Simulation summary

At the DD-PBE0 on HSE06 geometries level, interstitial W in zinc-blende gallium arsenide in F-43m, cubic (charge +1, spin 1/2, about C3v symmetry, nucleus: As with 4 Ga at 2.48 to 2.59 Å and 1 W at 2.78 Å, 2.78 Å from the atom with the most spin, mean of 3 alike) shows a CQ(⁷⁵As) of 30.7 MHz and a Voronoi spin population of the atom of 0.052 electrons.